First-principles data

1. triclinic Ti3La4LiO12 (P-1, #2): GGA-PBEsol density of states within about 0.4 eV of the Fermi level 0.286 states/eV per atom, spin polarisation near the Fermi level 14.92 %, largest spin moment on one atom 0.173 μB
2. orthorhombic WNbSSe3 (Pmn21, #31), S-site Cl, 1 in 4: OFR2 density of states within about 0.4 eV of the Fermi level 0.382 states/eV per atom
3. orthorhombic Rb2Li4SbBi (Pmm2, #25), neutral vacant Rb site (site 2 of 2), 32-atom cell: HSE (remark: doubtful) net spin moment of the cell 0.500 μB, largest spin moment on one atom 0.053 μB
4. orthorhombic NbTi4N5 (Fmmm, #69): r²SCAN volume 9.8 Å³ per atom
5. Y2C electride (R-3m): SG4 mean Fermi velocity 2.154 10⁵ m/s
6. trigonal MgCaTe2O8 (P-3m1, #164): MACE-MPA-0+D3(BJ) (machine-learned potential) volume 15.6 Å³ per atom
7. GaAl6P7 (R3), neutral Al vacancy (site 2 of 2), 28-atom cell: r2SCAN0 (remark: doubtful) calculated widest gap near the Fermi level 1.818 eV
8. AgInSn (P2/m), neutral Sn vacancy, 24-atom cell, from the pure elements: GGA-PBEsol formation energy 0.72 eV
9. orthorhombic GaTa5Si2 (Fmmm, #69): GGA-PBEsol density of states within about 0.4 eV of the Fermi level 0.289 states/eV per atom
10. rhombohedral Ga6InP7 (R3, #146), neutral vacant Ga site (site 2 of 2), 28-atom cell, from the pure elements: GGA-PBEsol (remark: doubtful) formation energy 4.36 eV
11. rhombohedral GeCr2VSe6 (R3, #146): GGA-PBEsol volume 19.9 Å³ per atom
12. Ge5Te6 (C2/m), Sb substituting for Ge (site 2 of 3), 1 in 15: rVV10 substitution energy -0.20 eV
13. TaNb3Pt5 (Imm2): vdW-DF-cx density of states within about 0.4 eV of the Fermi level 0.915 states/eV per atom
14. monoclinic SrBa5S4O2 (C2/m, #12): HSE mean distance from O to its 6 nearest neighbours 2.910 Å, mean distance from S to its 6 nearest neighbours 3.117 Å
15. triclinic Ga4Au7Y3 (P-1, #2), neutral vacant Y site (site 1 of 2), 28-atom cell: GGA-PBEsol density of states within about 0.4 eV of the Fermi level 0.450 states/eV per atom
16. Ag14GaSn (Amm2): SG4 density of states within about 0.4 eV of the Fermi level 0.287 states/eV per atom